Computed values

Formula	System	Functional	Density of states within about 0.2 eV of the Fermi level [states/eV per atom]	Mean Fermi velocity [10⁵ m/s]
fluorite-type NiSi2	biaxial ε∥ = -2.25%, (110) plane	WC	0.294	6.298